(010) triclinic NaBH₃ surface (No. 2), 12.7 Å film | r²SCAN | extent of the slab's atomic coordinates along the surface normal: 10.83 Å | minimum distance between any two atoms: 1.234 Å